ordered PbGeS$_{0.5}$Se$_{0.5}$Te (Pmm2)
functional: PBE
remark: doubtful: the gap is so narrow that the bands may be inverted
hole mass (harmonic mean over directions): 0.159 m_e

B3P2N (Cmc21)
functional: GFN1-xTB (tight binding)
hole mass (harmonic mean over directions): 0.551 m_e
shear modulus (Hill average): 182.0 GPa
Young's modulus (Hill average): 425.3 GPa
highest zone-centre vibration of the computed cell: 901.4 cm⁻¹
energy of mixing from BN and BP in the P63mc structure: 215.2 meV/atom
Poisson's ratio (Hill average): 0.169

SnBiSbTe$_4$ (R3m), sheet, 1-layer-thick film
functional: r2SCAN+rVV10
hole mass (harmonic mean over directions): 0.180 m_e

CdGeBr$_2$Cl$_4$, sheet
functional: PBE
remark: doubtful
hole mass (harmonic mean over directions): 4.925 m_e